When R3m InGaZnO₄ with Ta substituted for 6.25% of the Zn atoms (7.7×10²⁰ cm⁻³) (crystalline, separate Ga and Zn layers, periodic dopants (q = 0, site sym. m), undoped r2SCAN cell, w/o SOC) is calculated with LAK on r2SCAN geometries (remark: not checked against measurements), the mean E − E_VBM of the Ta d level in the CB is 4.24 eV, the Ta d-band minimum in the conduction band (relative to E_V) is 4.16 eV, the top of the Ta d states in the conduction band, measured from the valence band maximum is 4.36 eV, the Ta d-level occupancy (level in the CB) is 0.0 % and the projection of the conduction-band Ta d level onto the Ta atom is 57 %.